Computed values

Within rev-vdW-DF2, the reaction Ni(Me-amd)2* → Ni(Me-amd)* + Me-amd* on Si-terminated NiSi2(111) (Me-amd: N,N'-dimethylacetamidinate) is found to have a Ni-N distance in the transition state (breaking bond) of 2.51 Å, a magnitude of the transition state's imaginary frequency (rigid slab) of 72 cm-1, a net Bader charge on the adsorbate in the transition state of -1.23 e and a zero-point correction to the forward barrier of -0.01 eV.
the reaction Ni(Me-amd)* → Ni* + Me-amd* on Al/Ni-terminated NiAl(110) precovered with 5.3 Al(CH3) per nm² (0.94 nm² cell, Me-amd: N,N'-dimethylacetamidinate) was studied in rev-vdW-DF2 (remark: the saddle has no imaginary mode on a rigid slab), where its Ni-N distance in the transition state (breaking bond) equals 2.12 Å, its net Bader charge on the adsorbate in the transition state equals -1.93 e and its zero-point correction to the forward barrier equals 0.01 eV.